crystal & space group & system & functional & remark & result \\
\hline
CoSi & P2$_{1}$3 & zinc substituting for silicon ($\mathrm{Zn_{Si}}$) & RPBE & not checked against measurements & defect formation energy relative to the lowest-energy Zn site at the Co-rich limit where a native defect becomes spontaneous 0.00 eV; defect formation energy relative to the lowest-energy Zn site at the Si-rich limit where a native defect becomes spontaneous 0.56 eV; formation energy relative to the most stable Zn site, at the midpoint of the chemical potential range 0.00 eV \\
NiSi & Pnma & Zn on Ni's site & RPBE & not checked against measurements & defect formation energy relative to the lowest-energy Zn site at the Ni-rich limit where a native defect becomes spontaneous 2.78 eV; defect formation energy relative to the lowest-energy Zn site at the Si-rich limit where a native defect becomes spontaneous 0.00 eV; formation energy relative to the most stable Zn site, at the midpoint of the chemical potential range 0.91 eV \\
Si$_{2}$Ti & Fddd & zinc substituting for silicon ($\mathrm{Zn_{Si}}$), a < b < c & RPBE & not checked against measurements & defect formation energy relative to the lowest-energy Zn site at the Ti-rich limit where a native defect becomes spontaneous 0.00 eV; defect formation energy relative to the lowest-energy Zn site at the Si-rich limit where a native defect becomes spontaneous 1.94 eV; formation energy relative to the most stable Zn site, at the midpoint of the chemical potential range 0.00 eV \\
CoSi$_{2}$ & Fm$\bar{3}$m & zinc substituting for cobalt ($\mathrm{Zn_{Co}}$) & DFT-r2SCAN & not checked against measurements & defect formation energy relative to the lowest-energy Zn site at the Co-rich limit where a native defect becomes spontaneous 0.35 eV; defect formation energy relative to the lowest-energy Zn site at the Si-rich limit where a native defect becomes spontaneous 0.00 eV; formation energy relative to the most stable Zn site, at the midpoint of the chemical potential range 0.00 eV \\